Compound & Space group & System & Theory & Remark & Result & experiment \\
\hline
AuZn5 & P-62m & (10-10) surface, 8.2 Å film & PET-OMat-S (machine-learned potential) & - & surface energy 0.73 J/m² & - \\
monoclinic SbVS4 & P2/m, no. 10 & 2D slab, 3 layers & rev-vdW-DF2 & - & cleavage energy 0.29 J/m² & - \\
(110) rocksalt zinc monoxide surface & - & 4.5 Å film & GGA-PBEsol & - & work function 4.99 eV & ZnO (P63mc): work function = 4.6 eV (catalyst support, n-type) \\
(010) monoclinic ZnCd4SeTe4 surface & Cm, no. 8 & 4.5 Å film & r²SCAN & - & electron affinity 3.26 eV & - \\
ZnAs2 & I4122 & neutral Zn-on-As antisite, 24-atom cell, Zn-rich & TPSS & doubtful: it includes the strain energy of another functional's geometry & defect formation energy 1.68 eV & - \\
(010) triclinic Ag2Au4Pd5 surface & P-1, no. 2 & 9.6 Å film & r²SCAN & - & work function 4.99 eV & - \\
(001) monoclinic GaPtS surface & P2_1, no. 4 & 8.4 Å film & r²SCAN+SOC & doubtful: it includes the strain energy of another functional's geometry & surface energy 0.70 J/m² & - \\
Ti3Sn & Pm-3m & Bi substituting for Ti, 1 in 24 & GGA-PBEsol & - & substitution energy 0.72 eV & - \\